1. LiCaBi (space group Pnma): r2SCAN shifted to the HSE06 gap + SOC refractive index n (λ → ∞) 3.30, electronic dielectric constant 10.9, real part of the complex refractive index at 589 nm 4.01, long-wavelength refractive-index anisotropy 0.024, 589 nm birefringence 0.178, direct optical absorption onset E_onset at 1 μm⁻¹ 1.18 eV
2. Rb3V2F7 (space group I4/mmm): r2SCAN + SOC orbital magnetic moment of vanadium with spins along c -0.026 μB, μ_orb of V (spins ∥ [1 −1 0]) -0.026 μB
3. nickel metavanadate (space group C2/c): r2SCAN+U mean Bader atomic volume of nickel 8.9 Å3, mean Bader atomic volume of vanadium 7.4 Å3, mean Bader atomic volume of oxygen 15.5 Å3
4. Ba3Mg (space group Cmcm): DFT-r2SCAN E_f 0.02 eV per atom
5. K2Pu(BO3)2 (space group R-3m): DFT-r2SCAN E_hull 34 meV per atom, cohesive energy 5.86 eV per atom, mass density 4.74 g/cm³, energy of formation including the spin-orbit interaction -2.748 eV per atom
6. Sr2Cu3 (space group P-3m1): r2SCAN+rVV10 (remark: metallic, and in good metals electrons carry most of the heat) Pugh's ductility index (B/G) 2.19, longitudinal sound velocity 3.55 km s⁻¹, shear-wave speed c_s 1.89 km s⁻¹, Debye sound velocity v_D 2.11 km s⁻¹, Debye temperature T_D 211 K, lower limit of lattice thermal conductivity 0.46 W/(m K)
7. CoV3Sb2(PO4)6 (space group P1): r2SCAN+U E_hull 62 meV per atom, mass density 3.63 g/cm³, energy of formation including the spin-orbit interaction -2.279 eV per atom
8. La2Mg3Ni2Ga (space group Cm): DFT-r2SCAN number of 4s electrons per gallium atom in filled states 1.3, mean energy of the filled gallium 4s states measured from the Fermi level -6.43 eV, number of 4p electrons per gallium atom in filled states 2.7, mean energy of the filled gallium 4p states measured from the Fermi level -2.25 eV